Computed values

We ran r2SCAN on LaYCu2 (space group Amm2) and found that its C11 is 89.4 GPa, its C12 is 47.1 GPa, its C13 is 46.3 GPa, its C22 is 71.0 GPa, its C23 is 57.6 GPa and its C33 is 71.6 GPa.
When tetragonal Ga4MnSe8Zn (space group P-4, tetragonal) is calculated with r2SCAN+rVV10, the C16 is 1.2 GPa.